Simulation summary

CsHg2I5 [P21/m] by a learned potential, harmonic, on a structure that the potential relaxed and DFT didn't => lowest optical phonon at Γ (negative if imaginary) by a learned potential -11 cm⁻¹, highest phonon at Γ without the LO shift by a learned potential 210 cm⁻¹, lowest phonon among the waves that double the cell (negative if imaginary) by a learned potential -12 cm⁻¹, most imaginary phonon (negative, or 0 if there is none) by a learned potential -12 cm⁻¹, top of the phonon spectrum by a learned potential 216 cm⁻¹
CaTi2SnO6 [Amm2], (001) surface by DFT (r2SCAN) (remark: may be polar) => surface energy 1.07 J/m²
trigonal Ba2Pd12As7 [P-3, #147] by DFT (r2SCAN) => Fermi velocity 2.88 10⁵ m/s
AgPtO2 [P2/m], (10-2) surface by DFT (r2SCAN) (remark: may be polar) => surface energy 1.01 J/m²
hexagonal Li2Se2 (10-11) [P63/mmc, #194] by DFT (r2SCAN) => surface energy 0.32 J/m²
monoclinic RbCuPdSe5 [P21/m, #11] by an optimally tuned hybrid (PBE-based, with a spin-orbit correction) => computed excess of the least direct gap over the band gap, by the optimally tuned hybrid 0.06 eV
tetragonal Nb4CrSi3 (100) [I4/mcm, #140] by DFT (r2SCAN) => surface energy 2.61 J/m²
Ag2HgSiSe2S2 [C2] by hybrid DFT (HSE06) => net moment 0.00 μB per atom
orthorhombic AgHgAsO4 [Cmcm, #63] by DFT (r2SCAN) => bulk modulus 85 GPa
trigonal ordered Mg0.125Cd0.875O (11-20) [P3m1, #156] by DFT (r2SCAN) => surface energy 0.99 J/m²
MgSnP2 [I-42d] by phonons at Γ and the response to a field (r2SCAN) => static permittivity, as AMSET was given it 10.6, polar phonon's effective energy 44 meV
cubic PdAl2 [Fm-3m, #225] by DFT (r2SCAN) => energy of formation -0.63 eV per atom